First-principles data

Compound  Symmetry  System  Functional  Remark  Result  measured
KLaTl$_{2}$I$_{6}$  R3, #146  -  PET-OMAD-S+D3(BJ) (machine-learned potential)  doubtful: it relaxed to a cell whose proportions differ from the given one's by over 8%  volume 42.2 Å³ per atom  -
Ir$_{3}$Ni  P$\bar{6}$m2, #187  -  DFT-HSE06  doubtful: it includes the strain energy of another functional's geometry  energy of formation 0.16 eV per atom  -
LaEuPo$_{2}$  P4/mmm, #123  +2.25% shear deformation between [001] and [100]  TM  -  net moment 1.76 μB per atom  -
BaPd$_{2}$Al$_{3}$  P6/mmm, #191  in the unit cell of BaCu$_{2}$Al$_{3}$  DFT-PBEsol  -  resistivity from phonons at 300 K (in the basal plane) 48.93 μΩ cm; resistivity from phonons at 300 K (along c) 21.85 μΩ cm; electron-phonon coupling constant λ 1.019; electrons' mean free path at 300 K 3.624 nm  -
Cu$_{3}$SbTe$_{2}$S$_{2}$  Cmm2, #35  -  optPBE-vdW  -  volume 24.7 Å³ per atom  -
BaIn4Bi2  C2/m  -  DFT-HSE06  -  energy of formation -0.27 eV per atom  -
BaLaTe$_{2}$  R$\bar{3}$m, #166  +2% biaxial strain parallel to (0001)  DFT-PBEsol  -  volume 37.0 Å³ per atom  -
LiAlSiSe$_{4}$  I$\bar{4}$, #82  -  AM05  -  energy of formation -0.77 eV per atom  -
cubic TiAl$_{3}$  -  uniaxial strain ε = +0.5% along [110]  revTPSS  -  density of states within about 0.2 eV of the Fermi level 0.582 states/eV per atom; mean Fermi velocity 5.217 10⁵ m/s; energy relative to the unstrained cell 0.139 meV/atom; uniaxial stress, positive in tension 0.973 GPa  -
Cs$_{2}$PbCl$_{4}$Br$_{2}$  I4/mmm, #139  -  DFT-r2SCAN  -  volume 34.4 Å³ per atom  -
Ba$_{2}$Ca$_{8}$ZnCd  I4/mmm, #139  -  HSE12s  -  density of states within about 0.4 eV of the Fermi level 0.950 states/eV per atom  -
gamma-InSe  -  -  r2SCAN+D3(BJ)  -  calculated band gap 0.82 eV  band gap = 1.25 eV (γ, single crystal, 298 K, PL peak energy, exfoliated multilayer flake about 20 nm thick, photoluminescence)
Zn$_{6}$S$_{3}$Se$_{2}$Te  P3m1, #156  -0.75% biaxial strain parallel to (0001)  DFT-HSE06  -  strain normal to the (0001) plane 0.440 %  -
Hf$_{2}$ZrCrN$_{2}$  Amm2, #38  -  DFT-HSE06  doubtful  volume 14.5 Å³ per atom  -
LaCaSi$_{4}$  I$\bar{4}$m2, #119  -  DFT-r2SCAN  -  resistivity from phonons at 300 K (in the basal plane) 21.16 μΩ cm; resistivity from phonons at 300 K (along c) 83.30 μΩ cm; electron-phonon coupling constant λ 0.476; electrons' mean free path at 300 K 7.944 nm  -
KZn4P3  R-3m  -  DFT-r2SCAN  without LO-TO splitting  top optical phonon 328 cm⁻¹  -
LuInOSe$_{2}$  P4/nmm, #129  -  DFT-PBEsol  -  elastic constant C33 110.8 GPa; elastic constant C44 20.47 GPa; Poisson's ratio (Hill average) 0.324; longitudinal speed of sound in a polycrystal 4.021 km/s; transverse speed of sound in a polycrystal 2.050 km/s; elastic Debye temperature 251.1 K  -
In$_{7}$Sb$_{2}$  P$\bar{3}$1m, #162  -  HSE12s  doubtful  density of states within about 0.2 eV of the Fermi level 0.419 states/eV per atom  -
NiCuAs  P4/nmm, #129  -  DFT-HSE06  -  density of states within about 0.2 eV of the Fermi level 0.454 states/eV per atom  -
Nb$_{2}$WAlC$_{2}$  P6$_{3}$mc, #186  -  PET-OMAD-S (machine-learned potential)  -  lowest optical phonon at the zone centre (negative if imaginary) 55.87 cm⁻¹  -
AuGaS$_{2}$  R$\bar{3}$m, #166  -  DFT-PBEsol  -  mean electron mass 0.25 electron masses  -
Cs2K2BeBi2  R3m  -  HLE16  -  mean electron mass 0.35 electron masses  -
BaCu2Se2  P-3m1  on the lattice of SrCu2Se2  DFT-PBEsol  without LO-TO splitting  top optical phonon 214 cm⁻¹  -
Al$_{3}$As$_{2}$Sb  I$\bar{4}$m2, #119  -3% biaxial strain parallel to (001)  DD-r2SCANH  -  calculated smallest direct gap 2.077 eV  -
Tl$_{2}$Ga$_{2}$Se$_{3}$Te  R3m, #160  -  HSE06+D3(BJ)  -  calculated smallest direct gap 0.474 eV; hole mass (harmonic mean over directions) 0.129 m_e  -
TaTiSi  P-62m  -  PET-OMat-S (machine-learned potential)  without LO-TO splitting  top optical phonon 473 cm⁻¹  -
WAg$_{5}$  R32, #155  -  DFT (LDA)  doubtful: it includes the strain energy of another functional's geometry  energy of formation 0.57 eV per atom  -
PdIn  P63/mmc  -  HSEsol+SOC  -  density of states within about 0.2 eV of the Fermi level 0.319 states/eV per atom  -
Cu$_{2}$HgSnSTe$_{3}$  Cm, #8  at a pressure of 3 GPa  HSEsol  doubtful  calculated smallest direct gap 0.568 eV  -
BaLuO$_{6}$Cl  P312, #149  -  MACE-MPA-0 (machine-learned potential)  -  volume 16.8 Å³ per atom  -
MgY$_{2}$Rh$_{2}$  Immm, #71  at a pressure of 6 GPa  N12-SX  -  density of states within about 0.2 eV of the Fermi level 0.382 states/eV per atom  -
Ba$_{2}$Au$_{3}$Ga  Pmm2, #25  -  DFT-PBEsol  -  lowest optical phonon at the zone centre (negative if imaginary) 48.19 cm⁻¹  -